Calculated properties

## AlBN$_{2}$ in P3m1, No. 156
HSE06@PBE results
computed band gap: 5.27 eV

## FeCoGa2 in P4/mmm
PBEsol results
formation energy from the elements: -0.25 eV atom⁻¹

## ordered LiI$_{0.75}$Cl$_{0.25}$ in Pm$\bar{3}$m, No. 221
LDA results
volume per atom: 22.7 Å³/atom

## SnReSe4 in P2/m
LDA results
average DOS within approximately ±0.2 eV of the Fermi level: 0.818 states/eV per atom
spin polarization near E$_{F}$: 5.95 %
largest on-site spin moment: 0.163 Bohr magnetons

## ScIn$_{3}$Ga$_{2}$N$_{6}$ in Cm, No. 8
SCAN results
computed band gap: 1.10 eV

## KNb2VO7 in Pmc21
PBE+U results
volume per atom: 13.8 Å³/atom

## ordered In$_{0.75}$Ga$_{0.25}$P$_{0.25}$Sb$_{0.75}$ in Pmm2, No. 25, +2.25% isotropic strain within the (001) plane
PBEsol results
first-shell P bond distance (max.): 2.628 angstrom
out-of-plane strain normal to (001): -2.527 %

## GeSiO4 in P-3m1
HSE06@PBE results
computed smallest valence-to-conduction band gap at the same k-point: 5.569 eV